First-principles data

r²SCAN+rVV10 gives (100)-(2×1) Si0.5Ge0.5 with a single H on each dimer atom, after trading 3.3 H per nm² for F (1.23 nm² cell) (remark: from a provisional projection; one random arrangement of the alloy) a mean ICOHP before surface modification of the Si–Ge and Si–Si backbonds that stay unbroken (surface Si that binds 1 of the added F atoms) of -5.32 eV and an ICOHP averaged over the intact back bonds from surface Si carrying 1 added F to its Ge and Si neighbors, after modification of -5.45 eV.